First-principles data

Compound  Space group  Method  Calculated band gap [eV]
Pt2ZrS2Se4  P3m1, no. 156  r2SCAN+rVV10  0.0
Cd7Pt  Fm-3m, no. 225  hybrid DFT (HSE06)  0.0